Calculated properties

| Compound | Space group | System | Method | Remark | Result |
|---|---|---|---|---|---|
| orthorhombic Ge1 Ir1 Ni1 Si1 | Pmn21 | [010]–[001] shear strain: +4.5% | MACE-MPA-0 (machine-learned potential) | - | elastic strain energy 9.541 meV per atom; τ_shear 4.747 GPa |
| cubic ordered Hf0.25Zr0.75C | Pm-3m | biaxially strained by -2.4% in the (110) plane | PBE | - | density of states within about 0.2 eV of the Fermi energy 0.142 states/eV per atom |
| rhombohedral Co1 Ni2 O6 Te1 | R3 | [11-20]–[0001] shear strain: +1.5% | PBE | - | maximum local spin moment 2.547 Bohr magnetons; τ_shear 0.868 GPa |
| SrAl2ZrO6 | P4/mmm | - | PBEsol | - | V/N 10.0 Å³/atom |
| orthorhombic Ga1 Li1 S1 Te1 | Aem2 | - | PET-OMat-S (machine-learned potential) | without LO-TO splitting | top zone-centre optical mode 362 1/cm |
| B2 PdAl | - | - | PBEsol | - | stiffness matrix element C44 90.25 GPa; polycrystalline Poisson's ratio ν (Hill average) 0.355; longitudinal wave velocity of the polycrystalline aggregate 5.569 km/s; transverse sound velocity v_t of the polycrystalline aggregate 2.643 km/s; elastic Debye temperature θ_D 365.2 K |
| trigonal cadmium mercury zinc telluride (CdHgZn2Te4) | P3m1 | - | PET-OMAD-S (machine-learned potential) | - | wavenumber of the lowest-lying optical phonon at the Brillouin zone centre (negative if imaginary) 20.58 1/cm |
| monoclinic ordered Ga0.5Al0.5As | Cm | +0.75% uniaxial deformation along [100] | PBEsol | - | V/N 23.1 Å³/atom |